First-principles data

[HSE06 hybrid DFT] Al3BSb3As [#38] (remark: doubtful: it includes the strain energy of another functional's geometry): mixing enthalpy with respect to Amm2 Al3BSb4 and Amm2 Al3BAs4 = -42.05 meV/atom